ordered AlAs0.8Sb0.2 (space group I-4, no. 82), uniaxially strained by +0.8% along [001] by PET-MAD-S 1.6 (machine-learned potential) => V/N 24 A^3/atom
Y2IrAuC (space group P4/mmm) by r²SCAN+SOC => formation energy from the elements -0.8 eV per atom
ordered InP0.5Sb0.5 (space group I-42d, no. 122) by HSE06 => V/N 30 A^3/atom
TaAu (space group P4/mmm, no. 123) by WC => formation energy from the elements 0.0 eV per atom
Cd2ZrN2 (space group P-3m1, no. 164) by SG4 => formation energy from the elements -0.6 eV per atom
Ag2HgGeS2Te2 (space group Fmm2, no. 42) by LDA => formation energy from the elements -0.1 eV per atom
LiAg5In2Al4Se12 (space group I-4, no. 82) by r²SCAN+D3(BJ) => formation energy from the elements -0.7 eV per atom
ordered AgSn0.5Ge0.5Te2 (space group Fmm2, no. 42) by PBEsol (remark: without LO-TO splitting) => highest phonon wavenumber at q = 0 (without LO–TO splitting) 216 cm⁻¹
Tl2CdSnTe4 (space group I-42m, no. 121) by PBE0-1/3+SOC => computed electronic band gap 1.1 eV
ordered In0.25Ga0.75Sb0.25As0.75 (space group Amm2, no. 38) by r2SCAN (remark: doubtful: the gap is so narrow that the bands may be inverted) => electron effective mass 0.03 m₀
LiCu3TiTe4 (space group P-43m), +4.5% biaxial strain in the (111) plane, other dimensions held by r2SCAN => static ε_r 10
Sc5Au (space group C2/m, no. 12) by PBEsol (remark: doubtful: the average over energy may be far from the value at the Fermi level itself, and can even change the other way) => near-Fermi-level density of states (DOS, window half-width ≈ 0.2 eV) 1.356 states/eV per atom
Ca2La2Zn (space group Cmcm, no. 63) by PBEsol => near-Fermi-level density of states (DOS, window half-width ≈ 0.4 eV) 1.208 states/eV per atom, ω_max(Γ) of the simulation cell 171.9 cm⁻¹, mixing enthalpy with respect to I4/mmm Ca4Zn and I4/mmm La4Zn 61.85 meV per atom
Co2Si3 (space group P-3m1) by PBEsol+DMFT => computed electronic band gap 0.0 eV
TiRuSi (space group P-62m, no. 189) by HSE06 => near-Fermi-level density of states (DOS, window half-width ≈ 0.2 eV) 0.390 states/eV per atom
NbRh (space group P4/mmm), +1.2% shear strain between [100] and [001] by r2SCAN => near-Fermi-level density of states (DOS, window half-width ≈ 0.2 eV) 0.787 states/eV per atom, average Fermi velocity 6.294 10⁵ m/s, ΔE vs. the undeformed cell 0.746 meV per atom, τ_shear 1.270 GPa
PSeCl (space group R3m, no. 160) by rev-vdW-DF2 => directionally averaged hole effective mass (harmonic mean) 0.713 m₀, Hill-averaged shear modulus G_H 17.63 GPa, Young's modulus (Voigt–Reuss–Hill average) 44.98 GPa, elastic stiffness constant C11 94.29 GPa, elastic stiffness constant C12 29.40 GPa
Rb2PdAgF6 (space group Fm-3m) by LDA (remark: doubtful: a missing or small moment may come from starting with too little spin, or none) => near-Fermi-level density of states (DOS, window half-width ≈ 0.2 eV) 0.369 states/eV per atom
W2O3 (space group R-3c) by r2SCAN => formation energy from the elements -1.7 eV per atom
AuSn (space group Cmcm, no. 63) by HISS => near-Fermi-level density of states (DOS, window half-width ≈ 0.2 eV) 0.387 states/eV per atom, average Fermi velocity 11.87 10⁵ m/s
Ni3InAl2 (space group P4/mmm, no. 123) by PBEsol => K_0 158 GPa
HfPt2Ga (space group P6_3/mmc, no. 194), (11-20) plane strained biaxially by +0.75% by SCAN+rVV10 => near-Fermi-level density of states (DOS, window half-width ≈ 0.2 eV) 0.355 states/eV per atom, ΔE vs. the undeformed cell 2.068 meV per atom, average in-plane normal stress (+ tensile, − compressive) 2.574 GPa
BaPtCd3 (space group I4mm, no. 107), with the lattice vectors of BaPtIn3 by TM => near-Fermi-level density of states (DOS, window half-width ≈ 0.2 eV) 0.521 states/eV per atom
EuMn2Sb2 (space group P3m1, no. 156) by PBEsol (remark: doubtful) => crystallographic density D_x 6.862 g/cm³, cell parameter along the c axis 7.353 Å, average nearest-neighbor distance at the 6-coordinate Eu site 3.176 Å